Relaxed structures from a DFT study of an N vacancy near the interface of Si3N4 on Si(111)

They can include metastable forms and reference structures, such as a clean host or a free molecule. Learned potentials proposed many of the starting structures, and made any amorphous part.

A periodic cell (H50N165Si344, net moment 1 μB), relaxed in HSE06:
559
Lattice="11.5491 13.3358 0 -11.5491 13.3358 0 -0.9832 0.6514 26.3475" pbc="T T T"
Si -4.112 19.833 0.449
Si 1.614 3.388 0.497
Si -4.11 6.502 0.454
Si -0.399 6.685 0.465
Si 1.611 16.723 0.492
Si -0.402 20.015 0.456
Si 3.615 6.922 0.565
Si 3.611 20.251 0.565
Si -5.86 10.201 0.717
Si 1.786 10.181 0.655
Si 5.695 10.198 0.704
Si -0.322 13.649 0.718
Si 11.227 13.648 0.729
Si -6.264 16.934 0.703
Si 5.287 16.933 0.704
Si 1.782 23.511 0.65
Si -8.057 13.522 0.775
Si 3.494 13.524 0.768
Si -2.225 10.234 0.931
Si -2.225 23.565 0.927
Si -2.199 3.385 0.993
Si -2.196 16.717 0.988
Si -4.056 13.521 1.142
Si 7.492 13.517 1.145
Si 1.648 5.687 1.186
Si 1.643 19.019 1.186
Si -0.227 8.998 1.262
Si -0.23 22.327 1.259
Si -4.069 8.848 1.393
Si 7.481 8.844 1.392
Si -7.866 9.094 1.454
Si 3.691 9.099 1.454
Si -9.972 12.392 1.49
Si -6.077 12.403 1.545
Si 1.578 12.398 1.489
Si 5.471 12.399 1.539
Si -6.1 19.097 1.526
Si 5.449 19.096 1.524
Si -2.214 5.664 1.591
Si -8.057 15.721 1.57
Si 3.491 15.721 1.566
Si -4.279 15.813 1.606
Si 7.27 15.81 1.605
Si -2.216 18.996 1.587
Si -0.22 2.411 1.717
Si -0.219 15.745 1.715
Si -2.111 12.425 1.797
Si 9.437 12.418 1.797
Si 1.673 5.693 3.67
Si -0.221 9.017 3.718
Si 1.667 19.026 3.673
Si -0.226 22.346 3.719
Si -4.1 8.982 3.795
Si 7.452 8.978 3.797
Si 3.644 9.053 3.819
Si 3.63 22.385 3.819
Si -2.195 5.715 3.93
Si -9.919 12.395 3.862
Si -6.063 12.411 3.886
Si 1.632 12.399 3.862
Si 5.487 12.409 3.882
Si -7.99 15.728 3.915
Si 3.558 15.728 3.913
Si -4.158 15.76 3.946
Si 7.39 15.757 3.943
Si -2.196 19.048 3.929
Si -6.033 19.085 3.892
Si 5.512 19.086 3.888
Si -0.243 2.384 4.026
Si -0.243 15.72 4.027
Si -2.12 12.398 4.08
Si 9.428 12.391 4.078
Si 1.697 7.908 4.538
Si 3.571 4.623 4.637
Si -2.147 7.952 4.621
Si 7.424 11.247 4.598
Si -7.976 11.272 4.609
Si -4.123 11.252 4.597
Si 3.575 11.274 4.611
Si 3.568 17.958 4.636
Si 1.686 21.236 4.552
Si -2.148 21.282 4.63
Si -0.229 4.632 4.654
Si -6.025 7.957 4.679
Si 5.532 7.953 4.691
Si -0.214 11.214 4.686
Si -9.876 14.594 4.743
Si -6.06 14.627 4.709
Si 1.673 14.596 4.747
Si 5.488 14.625 4.706
Si 9.334 14.641 4.747
Si -4.127 17.964 4.721
Si -0.232 17.967 4.662
Si 7.42 17.964 4.713
Si -0.215 24.543 4.685
Si -2.214 14.647 4.759
Si 1.694 7.912 6.933
Si -0.258 4.612 7.019
Si -2.173 7.944 6.984
Si -6.04 7.957 7.032
Si -7.963 11.275 6.953
Si -4.138 11.283 6.972
Si -0.235 11.276 7.026
Si 3.589 11.277 6.956
Si 7.409 11.278 6.974
Si -7.962 17.939 7.025
Si -0.264 17.947 7.033
Si 3.583 17.94 7.025
Si 1.674 21.237 6.954
Si -2.175 21.272 7
Si -0.239 24.605 7.025
Si -4.111 4.62 7.056
Si 5.524 7.95 7.051
Si -9.875 14.609 7.088
Si -6.039 14.627 7.059
Si -2.213 14.631 7.111
Si 1.676 14.613 7.093
Si 5.509 14.626 7.058
Si 9.335 14.621 7.095
Si -4.107 17.955 7.068
Si 1.689 10.147 7.72
Si -2.198 10.18 7.71
Si -2.201 23.51 7.716
Si 1.686 23.478 7.718
Si 1.653 3.513 7.85
Si -4.115 6.845 7.792
Si -0.236 6.831 7.759
Si 3.604 6.811 7.81
Si -6.051 10.19 7.794
Si 5.497 10.187 7.803
Si -11.815 13.514 7.84
Si -7.941 13.472 7.794
Si -0.263 13.519 7.849
Si 3.608 13.474 7.801
Si 3.598 20.148 7.811
Si -4.103 20.169 7.833
Si -0.255 20.153 7.807
Si -2.192 3.502 7.864
Si -4.143 13.494 7.868
Si 7.405 13.49 7.865
Si -2.193 16.846 7.897
Si -6.02 16.85 7.869
Si 1.651 16.852 7.86
Si 5.527 16.851 7.862
Si -2.203 10.183 10.032
Si 1.685 10.181 10.043
Si -2.207 23.514 10.038
Si 1.68 23.513 10.039
Si -4.14 6.832 10.14
Si -0.24 6.821 10.106
Si -7.925 13.466 10.126
Si 3.625 13.469 10.135
Si -2.209 3.48 10.241
Si 1.639 3.52 10.227
Si 3.622 6.784 10.18
Si -6.056 10.193 10.156
Si 5.491 10.188 10.166
Si -11.811 13.552 10.21
Si -0.257 13.559 10.222
Si 1.639 16.864 10.239
Si 5.561 16.851 10.249
Si -4.12 20.146 10.195
Si -0.272 20.135 10.172
Si 3.613 20.123 10.181
Si -4.153 13.489 10.262
Si 7.395 13.485 10.259
Si -5.987 16.848 10.258
Si -2.213 16.827 10.285
Si -0.257 9.082 10.714
Si -0.261 22.412 10.718
Si -7.992 9.032 10.831
Si 3.554 9.025 10.839
Si -4.107 9.069 10.834
Si -7.944 15.695 10.834
Si 3.605 15.701 10.839
Si -4.109 22.398 10.844
Si -2.199 5.741 10.869
Si -9.86 12.395 10.866
Si -2.179 12.372 10.88
Si 1.69 12.397 10.88
Si 9.368 12.368 10.885
Si 1.674 5.757 11.009
Si -2.214 19.052 11.046
Si 1.672 19.097 11.037
Si -0.283 2.443 11.118
Si -6.079 12.367 11.104
Si 5.469 12.364 11.112
Si -0.28 15.786 11.138
Si -6.008 19.057 11.132
Si 5.543 19.066 11.112
Si -4.112 15.683 11.183
Si 7.44 15.687 11.161
Si -0.293 9.092 13.002
Si -0.305 22.415 13.001
Si -7.957 15.692 13.131
Si 3.597 15.709 13.136
Si 3.476 22.407 13.141
Si -2.211 5.81 13.188
Si 3.466 9.047 13.152
Si -4.16 9.089 13.152
Si -2.177 12.35 13.201
Si 9.369 12.354 13.208
Si -9.888 12.451 13.199
Si 1.665 12.46 13.216
Si -4.171 22.425 13.159
Si 1.751 5.813 13.395
Si -2.315 19.088 13.429
Si 1.734 19.162 13.427
Si -6.152 12.334 13.536
Si 5.39 12.332 13.548
Si -0.305 2.576 13.555
Si 7.46 15.65 13.637
Si -0.3 15.929 13.58
Si -5.973 19.048 13.583
Si 5.581 19.082 13.558
Si -4.106 15.651 13.661
Si -2.195 8.051 13.873
Si -0.207 11.266 13.89
Si -2.213 21.384 13.893
Si -0.211 24.6 13.888
Si -6.123 8.106 13.998
Si 5.423 8.084 14.002
Si -4.108 11.258 14.008
Si 7.437 11.258 14.015
Si -9.892 14.7 14.024
Si 1.667 14.713 14.037
Si 1.514 8.073 14.07
Si -7.936 17.822 14.084
Si 3.622 17.838 14.097
Si 1.532 21.441 14.063
Si -0.271 5.042 14.201
Si -8.149 11.147 14.164
Si 3.385 11.126 14.172
Si -3.923 4.659 14.339
Si -2.028 14.409 14.285
Si 9.524 14.412 14.294
Si -6.237 14.555 14.34
Si 5.317 14.565 14.337
Si -0.282 18.422 14.326
Si -4.075 17.9 14.602
H -3.928 11.064 15.479
H 7.618 11.064 15.485
N -1.882 8.223 15.592
N -6.165 8.721 15.617
N 5.389 8.728 15.611
N 0.138 11.238 15.63
N -1.849 21.622 15.581
N 0.173 24.627 15.619
N -9.596 14.777 15.731
N 1.973 14.79 15.742
N -8.039 17.212 15.686
N 3.548 17.223 15.697
N -0.551 5.879 15.815
N 1.024 8.444 15.79
N -8.517 10.513 15.816
N 2.995 10.46 15.814
H -4.42 15.379 15.818
H 7.128 15.457 15.801
N 1.062 21.878 15.765
N -1.708 13.609 15.858
N 9.838 13.606 15.858
N -3.444 4.789 16.028
H -2.194 9.114 15.965
N -0.298 19.334 15.95
H -2.232 22.454 16.012
N -6.773 14.572 16.071
N 4.794 14.58 16.068
H -5.412 8.375 16.206
H 6.173 8.437 16.188
Si -0.433 7.623 16.307
Si 1.321 10.117 16.316
Si -8.216 15.574 16.304
Si 3.357 15.59 16.313
Si -0.384 21.082 16.297
Si 1.357 23.52 16.309
H -10.021 14.113 16.381
H 1.558 14.116 16.386
H -0.515 16.141 16.407
Si -1.828 5.01 16.642
Si -7.242 9.592 16.629
Si 4.301 9.581 16.625
H -0.28 3.192 16.675
Si -0.587 12.416 16.665
Si -0.581 25.77 16.663
N -4.387 15.545 16.822
N 7.187 15.56 16.811
N -1.25 3.399 16.87
N -1.167 16.777 16.855
Si -4.502 17.26 17.137
Si -2.801 13.384 17.193
Si 8.76 13.376 17.198
N -4.517 13.006 17.27
N 7.045 13.004 17.274
Si 7.13 17.258 17.259
Si -7.549 17.729 17.271
Si 4.055 17.733 17.286
Si -0.413 18.295 17.311
Si -5.625 14.468 17.388
Si 5.953 14.483 17.376
H 3.237 7.63 17.51
H -3.362 7.898 17.539
N 5.662 17.933 17.507
N -5.939 17.95 17.507
H -3.162 20.642 17.518
H 3.234 20.977 17.511
H -8.027 12.422 17.585
H 3.528 12.416 17.58
H 1.981 5.448 17.674
N -6.323 10.571 17.696
N 5.227 10.568 17.681
N -1.883 11.948 17.678
N -10.9 13.083 17.749
N 0.654 13.062 17.736
H 2.026 18.663 17.734
N -1.876 25.255 17.654
N 3.675 8.504 17.787
N 3.667 21.854 17.788
N -8.295 16.208 17.887
N 3.286 16.215 17.895
N 2.923 5.531 18.036
N -0.707 8.166 18.04
N 0.993 10.408 18.018
Si -4.932 11.504 18.05
Si 6.627 11.492 18.04
N 2.979 18.873 18.045
N -0.693 21.55 18.005
N 1.006 23.77 18.015
N -1.978 5.822 18.155
H -11.245 13.909 18.229
H 0.322 13.897 18.209
Si -1.886 2.713 18.295
Si -1.923 16.117 18.252
Si -2.271 7.448 18.393
N -2.213 14.44 18.407
N 9.397 14.375 18.438
N -3.686 10.367 18.531
N -8.322 12.167 18.52
N 3.23 12.15 18.512
N -3.36 17.118 18.521
Si -2.063 20.564 18.486
N -3.675 23.671 18.5
N -3.355 3.61 18.642
N -1.309 19.054 18.57
Si 1.563 11.935 18.709
Si -9.99 11.958 18.719
H -1.509 5.378 18.934
Si 0.09 9.346 19.035
N -6.433 14.759 19.017
N 5.147 14.76 19.013
Si 0.111 22.696 19.026
Si -2.301 11.229 19.14
Si -2.292 24.544 19.119
H 0.158 3.515 19.174
Si 4.466 11.149 19.181
Si -7.094 11.159 19.19
H 0.192 16.718 19.19
Si -7.101 8.39 19.296
Si 4.46 8.375 19.291
N -0.582 2.883 19.445
N -5.409 8.118 19.372
Si -7.798 15.888 19.45
H -1.488 18.524 19.42
N -5.392 21.433 19.352
N 5.906 12.049 19.491
N -5.656 12.065 19.495
H -4.24 14.418 19.545
H 7.341 14.411 19.542
Si 3.787 15.897 19.455
N -0.647 16.215 19.452
Si -4.153 22.55 19.644
Si 3.076 5.578 19.744
Si -4.192 9.256 19.677
Si 3.11 18.914 19.753
Si -2.87 14.02 19.926
Si 8.699 13.996 19.943
H 1.723 14.925 19.941
H -9.916 15.064 19.933
N -3.064 7.785 19.994
N -1.197 10.169 20.003
N -3.025 21.049 19.971
N -1.188 23.495 19.996
N 3.716 7.124 20.14
Si -3.794 17.514 20.113
Si -3.744 4.174 20.174
Si -5.976 13.579 20.175
Si 5.599 13.574 20.165
N 3.73 20.469 20.151
N -4.923 5.414 20.3
N 1.189 9.003 20.348
N -7.418 9.814 20.272
N 4.142 9.802 20.26
N -2.953 12.344 20.308
N 8.597 12.315 20.295
N -7.498 17.492 20.267
N 4.086 17.491 20.287
N -4.969 18.745 20.276
N 1.2 22.337 20.342
N 1.519 11.966 20.443
N 1.534 6.11 20.539
Si -4.71 7.017 20.472
N -10.038 11.966 20.452
N -9.109 15.31 20.499
N 2.471 15.322 20.499
N 1.564 19.439 20.549
Si -4.709 20.335 20.461
Si 2.212 7.691 20.824
H -2.459 7.889 20.813
Si 2.221 21.022 20.828
H -2.461 21.186 20.819
N -2.251 4.518 20.936
N -2.311 17.826 20.928
Si -1.166 3.149 21.015
Si -1.198 16.469 21.028
N -4.338 9.94 21.212
N 7.242 9.898 21.185
N -2.4 15.141 21.157
N 9.183 15.141 21.158
N -4.796 16.552 21.166
N 6.791 16.57 21.231
Si -6.054 17.739 21.21
Si 5.527 17.745 21.23
N -7.181 12.946 21.27
N 4.384 12.95 21.258
Si 1.37 10.484 21.368
Si 1.368 23.815 21.369
Si -8.783 12.506 21.626
Si 2.784 12.505 21.617
N -4.989 13.987 21.568
N 6.582 13.986 21.564
Si 7.749 11.525 21.686
Si -3.806 11.555 21.707
N 0.344 3.915 21.793
Si -1.329 10.109 21.78
N 0.316 17.251 21.773
Si -1.329 23.433 21.771
Si 0.671 5.575 21.907
Si 0.661 18.906 21.887
Si -7.779 9.644 22.037
Si 3.778 9.638 22.022
Si -3.957 15.299 21.957
Si 7.623 15.29 21.97
N -5.007 7.357 22.145
N -5.001 20.674 22.132
Si -9.47 15.294 22.213
Si 2.101 15.295 22.209
N -8.807 10.93 22.34
N 2.754 10.928 22.328
N 2.729 8.259 22.372
N 2.725 21.593 22.381
Si -2.108 5.038 22.524
N -0.832 6.209 22.525
Si -4.938 8.98 22.541
N 0.156 10.441 22.516
Si -2.126 18.364 22.509
N -0.853 19.538 22.497
Si -4.926 22.298 22.524
N 0.152 23.762 22.513
N -2.423 11.174 22.593
Si -6.062 13.133 22.574
Si 5.503 13.129 22.562
N -2.422 24.498 22.585
N -1.934 22.029 22.743
N -1.93 8.705 22.753
N -9.119 13.676 22.774
N 2.441 13.674 22.766
N -6.348 18.303 22.864
N 5.211 18.317 22.876
N 5.096 9.534 23.042
N -5.013 11.892 23.005
N 6.535 11.867 22.975
H 2.606 5.486 23.115
N -6.463 9.551 23.063
H 2.574 18.79 23.13
N -10.941 15.259 23.195
N 0.624 15.269 23.183
N -3.476 5.515 23.323
N 1.688 5.888 23.287
N -8.211 16.027 23.254
N 3.354 16.025 23.253
N -3.488 18.832 23.32
N 1.661 19.209 23.288
N -1.591 3.609 23.399
Si -5.075 6.114 23.39
N -1.597 16.931 23.376
Si -5.083 19.435 23.382
Si 0.107 3.527 23.493
Si 0.106 16.868 23.481
Si -1.07 20.804 23.638
Si -1.062 7.48 23.651
N 7.822 15.237 23.669
N -3.751 15.257 23.656
Si 1.975 7.547 23.773
Si -2.638 9.929 23.782
Si 1.965 20.868 23.772
Si -2.637 23.255 23.774
N -6.584 13.904 24.016
N 4.979 13.896 24.007
Si -8.249 14.413 24.033
Si 3.314 14.409 24.028
Si -7.149 17.183 24.006
Si 4.416 17.185 24.006
N 0.429 8.213 24.132
N -4.254 9.538 24.074
Si 5.955 10.638 24.05
Si -5.597 10.654 24.069
N 0.419 21.534 24.126
N -4.252 22.859 24.06
Si 0.191 9.947 24.174
Si 0.187 23.27 24.17
Si -2.416 2.67 24.586
Si -5.191 14.863 24.56
Si 6.37 14.855 24.559
Si -2.423 16.002 24.575
N -1.376 10.17 24.904
Si -10.955 15.052 24.903
Si 0.599 15.055 24.892
N -5.951 16.315 24.891
N 5.613 16.309 24.885
N -1.38 23.494 24.9
Si -3.182 5.705 25.004
H 3.902 7.98 24.966
H -9.525 11.174 24.962
H 2.029 11.186 24.969
Si -3.188 19.032 25
H 3.887 21.314 24.961
N -1.857 6.877 25.132
N -4.81 19.78 25.147
N -1.862 20.203 25.122
N 0.637 3.493 25.165
N -4.802 6.454 25.154
N 2.964 7.652 25.17
H -6.6 12.245 25.22
H 4.962 12.234 25.204
N 0.629 16.83 25.158
H -5.266 16.989 25.229
H 6.297 16.98 25.228
N 2.955 20.972 25.17
N 1.133 10.827 25.269
H -1.412 11.094 25.313
N -1.191 14.806 25.339
H -8.169 18.906 25.32
H 3.402 18.909 25.318
N 1.13 24.15 25.265
H -1.417 24.42 25.305
N -1.189 1.474 25.353
N -6.479 11.245 25.382
N 5.077 11.233 25.366
N -9.384 14.332 25.387
N 2.171 14.333 25.38
N -7.664 18.032 25.391
N 3.893 18.027 25.392
N -2.997 4.038 25.593
H -3.881 13.321 25.602
H 7.678 13.318 25.61
N -2.994 17.368 25.588
H -3.402 11.269 25.841
H 8.146 11.261 25.836
N -4.466 14.105 25.859
N 7.081 14.093 25.864
